{"formula": "Si(100)-(2×1), with one OH and one H on each dimer, and every OH on the same side of the row, after replacing 0.8 OH per nm² by F", "case": "removal of one surface atom as SiF(g), 1.18 nm² cell", "xc": "HSE06//r2SCAN+rVV10", "remark": "not checked against measurements; an upper bound", "removal energy (at the easiest site found, with any ligands taken from the surface) [eV]": 6.15}